DFT results

* CsYSe2 (R-3m): r²SCAN magnetic moment 0.00 μB/atom